DFT results

YAlH6 [R-3m] by DFT (r2SCAN) -> theoretical band-gap energy 2.6 eV
Ag2Cu7O8 [Cmm2] by DFT (r2SCAN) -> theoretical band-gap energy 0.1 eV
CuAs4Br [P-1] by hybrid DFT (HSE06) -> theoretical band-gap energy 1.1 eV
Sr2ThHfO6 [P21/c] by hybrid DFT (HSE06) -> theoretical band-gap energy 6.1 eV
Bi2Sb2Te3Se3 [R-3m] by hybrid DFT (HSE06) -> theoretical band-gap energy 0.0 eV
V3O7 [Cc] by r²SCAN+U -> theoretical band-gap energy 0.9 eV
SrCu2(BO3)2 [I-42m] by hybrid DFT (HSE06) -> theoretical band-gap energy 3.8 eV
LiZrSe2 [P-3m1] by DFT (r2SCAN) -> theoretical band-gap energy 0.0 eV